Simulation summary

We ran r2SCAN on RbIO3 [Cmc2_1] and found that its formation energy is -1.00 eV atom⁻¹. We ran r2SCAN+rVV10 on RbYBeS3 [Cmcm] and found that its formation energy is -1.82 eV atom⁻¹.